First-principles data

With HSE06-D3(BJ)//r2SCAN+rVV10 with a ωB97M-V cluster correction, we obtain for the reaction C2H4(g) → C2H4* (addition to dangling bonds; one C atom bonds to each site) at the two atoms of one dimer (bare Si and bare Si) on Si(001)-(2×1):H surface, apart from the reacting sites (2.36 nm² simulation cell) (remark: r2SCAN+rVV10 missed its lab check on barriers) an activation barrier (from the adsorbed state) of 0.19 eV, a transition-state energy (relative to the separated reactants) of -0.47 eV and a reverse barrier of 1.97 eV.

With HSE06-D3(BJ)//r2SCAN+rVV10, we obtain for the reaction SiHCl3(g) → SiHCl2* + Cl* (dissociative adsorption) at the two atoms of one dimer (bare Si and bare Si) on (001)-(2×1) surface of Si0.25Ge0.75, hydrogen-terminated away from the reaction site (2.51 nm² simulation cell) (remark: r2SCAN+rVV10 missed its lab check on barriers; one random arrangement of the alloy) an activation barrier (from the adsorbed state) of 0.21 eV, a transition-state energy (relative to the separated reactants) of -0.35 eV, a reverse barrier of 2.24 eV and an overall barrier (largest rise from any state to a later one) of 0.21 eV.

With rev-vdW-DF2//r2SCAN+rVV10, we obtain for the reaction O-AlEt2* → O-AlHEt* + CH2=CH2 (β-hydride elimination; following O-H* + AlEt3 → O-AlEt2* + C2H6; the grafted Al is bonded to one O and one OH of the surface) on α-cristobalite SiO2(101) with 4.9 single silanols per nm² (1.63 nm² cell) (remark: not checked against measurements) an activation barrier of 1.86 eV and a reverse barrier (from the adsorbed products) of 0.52 eV.

Calculations on the reaction RuCp2 → Ru(C5H5)* + C5H5* (RuCp2 = bis(cyclopentadienyl)ruthenium) on amorphous TiO2 with 4.1 OH per nm² (1.46 nm² cell) with rev-vdW-DF2//r2SCAN+rVV10 (remark: r2SCAN+rVV10 missed its lab check on barriers; a higher saddle may lie on the way; one patch of a glass that a learned potential made; the saddle covers only part of the step) yield an activation barrier (from the adsorbed state) of 2.40 eV and a transition-state energy (relative to the separated reactants) of 1.47 eV.

Calculations on the etch step (*Si)2GeF2 + HF(g) → (*Si)GeF3 + *SiH (HF breaking the Ge-Si back bond; once the site has reacted with 1 F2) on Si0.5Ge0.5(100)-(2×1) with one F per dimer atom (reactant-state bonds at one Ge centre: r(Ge–F) = 1.72/1.77 Å, r(Ge–Si) = 2.39/2.40 Å, cell area = 1.22 nm²) with r2SCAN+rVV10 (remark: this method missed its lab check on barriers; one random arrangement of the alloy) yield an activation barrier (from the adsorbed state) of 1.90 eV, a transition-state energy (relative to the separated reactants) of 1.35 eV and a reverse barrier of 1.67 eV.

Calculations on the reaction SiH4(g) + H* → SiH3* + H2(g) (exchange with a surface group; the molecule's Si atom gives one of its own H atoms to the leaving group, and takes the surface's) at a surface Ge atom on H-covered Ge(111) (1.25 nm² cell) with ωB97M-V//r2SCAN+rVV10 with a CCSD(T) cluster correction (remark: not checked against measurements) yield an activation barrier (from the adsorbed state) of 2.57 eV, a transition-state energy (relative to the separated reactants) of 2.39 eV, a reverse barrier (from the adsorbed products) of 2.73 eV and an overall barrier (largest rise from any state to a later one, desorption included) of 2.57 eV.

With RPBE//r2SCAN+rVV10, we obtain for the etch step (*N)2(*NH)Si(NH2) + SF4(g) → (*N)2(*NH)SiF + SF3(NH2)(g) (SF4 replacing NH2) on β-Si3N4(0001) with surface densities of 6.0 NH2/nm² and 6.0 NH/nm² (in-plane supercell area: 1.50 nm2) (remark: r2SCAN+rVV10 missed its lab check on barriers) an activation barrier (from the adsorbed state) of 1.81 eV, a transition-state energy (relative to the separated reactants) of 1.73 eV and a reverse barrier (from the adsorbed products) of 3.34 eV.

Calculations on the ligand transfer F* + In(CH3)3 → CH3* + InF(CH3)2, which hands CH3 to a top Zn atom (originally bonded to 4 F and 1 O) on fluorinated wurtzite ZnO(10-10), with 11.9 F per nm² (1.34 nm² cell) with HSE06-D3(BJ)//r2SCAN+rVV10 (remark: r2SCAN+rVV10 missed its lab check on barriers; a higher saddle may lie on the way; the barrier may be largely the molecule's release from another site; the surface is metastable, as it has a lower form) yield an activation barrier (from the adsorbed state) of 0.29 eV, a transition-state energy (relative to the separated reactants) of -0.59 eV, a reverse barrier (from the adsorbed products) of 0.64 eV and an overall barrier (largest rise from any state to a later one, desorption included) of 1.55 eV.